First-principles data

Task: estimate the DD-PBE0 on HSE06 geometries result for a carbon–carbon defect pair (C_Si–C_i) in 4H-silicon carbide (4H polytype, charge +1, spin 1/2, on the quasi-cubic site of Si, about Cs symmetry, nucleus: C with 1 C at 1.47 Å and 3 Si at 1.90 to 2.02 Å, 2.34 Å from the atom with the most spin).
Answer: ¹³C isotropic hyperfine parameter a_iso 51.1 MHz, b(¹³C) (where A∥ = a + 2b) 3.99 MHz and site spin magnetisation (Voronoi-cell integration) 0.042 electrons

Q: What does r2SCAN on HSE06 geometries give for a beryllium–beryllium defect pair (Be_C–Be_C) in carbon (Fd-3m) (charge +1, spin 1/2, about Cs symmetry, nucleus: C with 4 C at 1.51 to 1.56 Å, 1.51 Å from the atom with the most spin) (remark: in a test radical the isotropic part was over 25% off the all-electron value)?
A: The ¹³C isotropic hyperfine parameter a_iso is -10.7 MHz and the b(¹³C) (where A∥ = a + 2b) is 1.36 MHz.